DFT results

Formula	Symmetry	Case	Functional	Hole mass (harmonic mean over directions) [m_e]
W3MoS6Se2	Cm	sheet, 1 layer	PBE+D3(BJ)	0.482